DFT results

| Compound | Symmetry | Theory | DOS near EF (about ±0.2 eV) [states/eV per atom] |
|---|---|---|---|
| tetragonal Bi₂Cd₄O | No. 139 | vdW-DF | 0.328 |